DFT results

At the DFT (r2SCAN) level, the Zn_Al defect (site 3 of 3) in GaAl5P6 (P-4m2) (1/20 substitution) shows a substitution energy E_sub of 1.7 eV.

According to r²SCAN+SOC, the Ge_Au defect in gold (1/27 substitution) (remark: doubtful) has an average DOS within approximately ±0.4 eV of the Fermi level of 0.275 states/eV per atom.

At the PET-MAD-S 1.6+D3(BJ) (machine-learned potential) level, K2SBr5Cl (I4mm) (remark: doubtful: the cell and its end members may not have kept one structure) shows a mixing enthalpy with respect to Fm-3m K2SCl6 and Fm-3m K2SBr6 of 3.654 meV per atom.

According to hybrid DFT (HSE06), the Na_Cu defect in stannite Cu2ZnSiTe4 (1/10 substitution) has a substitution energy E_sub of -0.4 eV.

At the DFT (r2SCAN) level, the Sc_Au⁰ defect (8-fold site) in Sc4Au3In (R-3m) (pure-element reservoirs, 32-atom supercell) shows a formation energy E_f of 2.4 eV.

According to DFT-LDA, the (100) surface of Ta2NbSi2 (P4/mbm) (13.4 Å film) has an average DOS within approximately ±0.2 eV of the Fermi level of 0.611 states/eV per atom.

At the optB86b-vdW level, As substituting for Si in TiPdSi (Pnma) (1 in 16) shows a theoretical occupied-unoccupied gap of 0.000 eV.

At the r²SCAN+D3(BJ) level, a 2D sheet of CaThI6 (C2/m) (2 ML) shows a theoretical E_gap of 3.2 eV.